## EuZr4(PO4)6 (R-3, #148)
r²SCAN results
field gradient Vzz (Eu): -25.3 ×10²¹ V/m²
field gradient's asymmetry (Eu): 0.00
quadrupole coupling size (Eu): 552 MHz
highest NQR line (Eu): 166 MHz
field gradient Vzz (P): 0.84 ×10²¹ V/m²
field gradient's asymmetry (P): 0.78